First-principles data

Q: What does PET-MAD-S 1.6 (machine-learned potential) give for Nb substituting for Ti in HfTiSi4 in P2/c (1 in 4)?
A: The substitution energy E_sub is -0.16 eV.

Task: estimate the LDA result for Ga_Si (site 4 of 5) in Ge₇Si₅ in No. 156 (sublattice concentration 1/15) (remark: doubtful: it includes the strain energy of another functional's geometry).
Answer: substitution energy E_sub 0.17 eV

Q: What does GGA-PBEsol give for Cl_C (next to 5 Ti and 1 Zr) in ZrTiCN in No. 99 (sublattice concentration 1/8)?
A: The substitution energy E_sub is 0.55 eV.

Q: What does MACE-MPA-0 (machine-learned potential) give for Ge_N (site 3 of 4) in Sc₅InN₆ (scandium indium nitride) in No. 65 (sublattice concentration 1/12)?
A: The substitution energy E_sub is 5.59 eV.

Q: What does GGA-PBEsol give for Sn_Al (site 1 of 2) in Al₂B₃N₅ in No. 8 (sublattice concentration 1/6) (remark: doubtful)?
A: The substitution energy E_sub is 6.57 eV.

Q: What does GGA-PBE give for P_Se in Cd₂Mg₂SeTe₃ in No. 38 (sublattice concentration 1/4)?
A: The substitution energy E_sub is 2.26 eV.

Q: What does PET-OMat-S (machine-learned potential) give for Sc substituting for Ti in TiSi3C4 in P-4m2 (1 in 4)?
A: The substitution energy E_sub is 1.04 eV.

Q: What does rSCAN give for Co substituting for Ir in Mo3Ir in Pm-3n (1 in 8) (remark: doubtful: it includes the strain energy of another functional's geometry)?
A: The substitution energy E_sub is 0.70 eV.

Task: estimate the GGA-PBEsol result for Mo_Fe in FeNi₃B₄ (iron nickel boride) in No. 6 (sublattice concentration 1/4).
Answer: substitution energy E_sub 0.46 eV

Q: What does GGA-PBEsol give for Bi substituting for Sb in rhombohedral Sb in R-3m (1 in 32)?
A: The substitution energy E_sub is 0.04 eV.

Q: What does r²SCAN give for Cd substituting for Ga (next to 1 As and 3 P) in InGa2PAs2 in P3m1 (1 in 8)?
A: The substitution energy E_sub is 0.89 eV.

Task: estimate the LDA result for In substituting for Sn in HfSnO4 in Pmn21 (1 in 4).
Answer: substitution energy E_sub 2.05 eV